Calculated properties

We ran DFT (PBEsol) on In at the Σ11 (332)[1-10] symmetric tilt grain boundary of fcc Cu (A = 1.20 nm² per solute) (remark: the same calculation in r2SCAN missed its lab check) and found that its min E_seg vs. substitutional solute in bulk Cu (E_seg < 0: segregation favored) is -0.69 eV.